When the (0001) surface of Ti4Ir3 in P63/m (11.0 Å film) is calculated with PET-OMAD-S (machine-learned potential), the surface energy is 2.26 J m-2. We ran GAM on Hf3NbCN2(010) surface in Imm2, #44 (film 9.0 angstroms in thickness) (remark: doubtful: it includes the strain energy of another functional's geometry) and found that its surface energy is 1.33 J m-2. We ran r²SCAN on Hf2TaC2N(11-20) surface in P3m1, #156 (film 4.8 angstroms in thickness) and found that its surface energy is 3.54 J m-2. When TiAl(010) surface in Pmma, #51 (film 5.8 angstroms in thickness) is calculated with HSE (remark: doubtful: it includes the strain energy of another functional's geometry), the surface energy is 1.74 J m-2. When BaAu2GaSi(100) surface in P4/nmm, #129 (film 6.8 angstroms in thickness) is calculated with GGA-PBEsol, the surface energy is 0.86 J m-2. When the (001) surface of IrGa2O6 in Pnnm (12.5 Å film) is calculated with r2SCAN+D3(BJ), the surface energy is 1.85 J m-2. We ran HSE on YNiGa(010) surface in Pnma, #62 (film 4.2 angstroms in thickness) (remark: doubtful: it includes the strain energy of another functional's geometry) and found that its surface energy is 1.41 J m-2. When the (001) surface of AgInBi in Immm (17.6 Å film) is calculated with vdW-DF3-opt1 (remark: doubtful: it includes the strain energy of another functional's geometry), the surface energy is 0.82 J m-2. When the (100) surface of CuAsSe in Pnma (5.8 Å film) is calculated with GGA-PBEsol, the surface energy is 0.40 J m-2. When ScZrN2(110) surface in P4/mmm, #123 (film 4.5 angstroms in thickness) is calculated with DFT-LDA (remark: doubtful: it includes the strain energy of another functional's geometry), the surface energy is 1.83 J m-2. We ran HSE on YCuP(11-20) surface in P-6m2, #187 (film 5.8 angstroms in thickness) (remark: doubtful: it includes the strain energy of another functional's geometry) and found that its surface energy is 1.47 J m-2. We ran PET-MAD-S 1.6 (machine-learned potential) on Ti3VC3(001) surface in Cmcm, #63 (film 6.5 angstroms in thickness) and found that its surface energy is 1.95 J m-2. When BaAg4Zn4(001) surface in I4/m, #87 (film 9.1 angstroms in thickness) is calculated with SG4 (remark: doubtful: it includes the strain energy of another functional's geometry), the surface energy is 0.95 J m-2. We ran GGA-PBEsol on the (001) surface of KInGe2O6 in C2/c (8.2 Å film) and found that its surface energy is 1.09 J m-2. We ran HSE on NbPdSi(110) surface in Pnma, #62 (film 4.9 angstroms in thickness) (remark: doubtful: it includes the strain energy of another functional's geometry) and found that its surface energy is 2.30 J m-2. We ran GGA-PBEsol on ordered Ta0.6Nb0.4C(010) surface in Immm, #71 (film 6.7 angstroms in thickness) and found that its surface energy is 1.79 J m-2. We ran PET-OMAD-S (machine-learned potential) on Ag2PdSn(11-20) surface in P-6m2, #187 (film 6.0 angstroms in thickness) and found that its surface energy is 0.74 J m-2. We ran r2SCAN+D3(BJ) on the (010) surface of Cu2GeS2Se in Imm2 (22.4 Å film) (remark: doubtful: it includes the strain energy of another functional's geometry) and found that its surface energy is 0.59 J m-2. When Zr3GeO(110) surface in Cmcm, #63 (film 13.4 angstroms in thickness) is calculated with SevenNet-0 (machine-learned potential), the surface energy is 1.35 J m-2. When In3GaAl2N6(100) surface in C2, #5 (film 5.0 angstroms in thickness) is calculated with r2SCAN+D3(BJ), the surface energy is 2.16 J m-2. We ran MS1 on CsCdBiBr6(11-20) surface in P312, #149 (film 14.5 angstroms in thickness) (remark: doubtful: it includes the strain energy of another functional's geometry) and found that its surface energy is 0.10 J m-2. When Ti6CuTe2(10-10) surface in P-62m, #189 (film 12.2 angstroms in thickness) is calculated with PET-MAD-S 1.6 (machine-learned potential), the surface energy is 1.41 J m-2. We ran r2SCAN+D3(BJ)-ATM on Cd2HgTe3(010) surface in Imm2, #44 (film 13.8 angstroms in thickness) and found that its surface energy is 0.35 J m-2. When the (110) surface of Hf2Zn2Ga in Cmmm (8.0 Å film) is calculated with HSE (remark: doubtful: it includes the strain energy of another functional's geometry), the surface energy is 2.07 J m-2.